La₂ScPt₃Si₄ (P-4m2), neutral scandium on the platinum site (5-fold site), supercell size: 30 atoms by r²SCAN+SOC → electronic density of states near the Fermi level (within about 0.4 eV) 0.399 states/eV per atom